Simulation summary

La,Gd-codoped polar orthorhombic (Pca2_1) Hf₀.₅Zr₀.₅O₂ with La on 6.25% and Gd on 6.25% of the cation sites and compensating vacancies on 3.12% of the O sites, fully relaxed, single Hf₁₄Zr₁₄La₂Gd₂O₆₂ SQS by LDA (remark: not checked against measurements) -> B_H 217 GPa, polycrystalline shear modulus in the Hill approximation 90 GPa
polar orthorhombic (Pca21) ZrO₂ with Sc on 12.5% of the cation sites and Mo on 6.25% of the cation sites, fully relaxed, single Zr₂₆Sc₄Mo₂O₆₄ SQS by LDA (remark: not checked against measurements; uncertain, as one strain is very soft) -> B_H 199 GPa, polycrystalline shear modulus in the Hill approximation 101 GPa
layered La-doped Pca2₁ HfO₂, La on 12.5% of cation sites filling adjacent cation planes ⊥ b in turn, with compensating vacancies on 3.12% of O sites, Hf₂₈La₄O₆₂ supercell, zero stress by HSE06 (remark: not checked against measurements) -> B_H 183 GPa, polycrystalline shear modulus in the Hill approximation 92 GPa
(La, W) co-doped monoclinic HfO₂ (P21/c) with 6.25% La and 3.12% W on the cation sites, fully relaxed, single Hf₂₉La₂WO₆₄ SQS by r2SCAN+rVV10 (remark: not checked against measurements) -> B_H 161 GPa, polycrystalline shear modulus in the Hill approximation 91 GPa
ZrO₂ in the polar orthorhombic Pca2_1 structure with N substituted on 3.12% and Cl on 3.12% of the anion sites, Zr₃₂O₆₀N₂Cl₂ supercell, zero stress by LDA (remark: not checked against measurements) -> B_H 215 GPa, polycrystalline shear modulus in the Hill approximation 104 GPa
(Zn, W) co-doped monoclinic Hf₀.₅Zr₀.₅O₂ (P21/c) with 3.12% Zn and 3.12% W on the cation sites, fully relaxed, single Hf₁₅Zr₁₅ZnWO₆₄ SQS by r2SCAN+rVV10 (remark: not checked against measurements) -> B_H 172 GPa, polycrystalline shear modulus in the Hill approximation 94 GPa
polar orthorhombic (Pca21) ZrO2 with Sc on 12.5% of the cation sites and W on 6.25% of the cation sites, stress-free, one quasi-random Zr26Sc4W2O64 cell by r2SCAN (remark: not checked against measurements) -> B_H 173 GPa, polycrystalline shear modulus in the Hill approximation 95 GPa
polar orthorhombic (Pca21) Hf₀.₅Zr₀.₅O₂ with Y on 6.25% of the cation sites and P on 6.25% of the cation sites, fully relaxed, single Hf₁₄Zr₁₄Y₂P₂O₆₄ SQS by r2SCAN+rVV10 (remark: not checked against measurements) -> B_H 187 GPa, polycrystalline shear modulus in the Hill approximation 87 GPa